First-principles data

glassy InGaZnO₄, O atom (bonded to 3 In and 1 Zn; 2.77 Å from the defect) at an O vacancy holding two H (charge +2; as one H on metal and a hydroxyl; the missing O was bonded to 3 In and 1 Zn; nearest metals In at 1.8 Å, Zn at 2.0 Å, In at 2.4 Å, In at 2.6 Å and Ga at 3.5 Å)
functional: r2SCAN
remark: such values missed their lab check; a learned potential made the glass; includes a lasting rearrangement of the glass
quadrupole coupling C_Q of ¹⁷O: 2.80 MHz
field-gradient asymmetry η: 0.68

α-quartz silicon(IV) oxide, oxygen–silicon divacancy (VO–VSi), charge +1, spin 1/2, about C1 symmetry, nucleus: Si with 4 O at 1.58 to 1.89 Å, 2.84 Å from the atom with the most spin
functional: r²SCAN on HSE06 geometries
remark: this charge is never the stable one
net spin on the atom (in its Voronoi cell): -0.003 electrons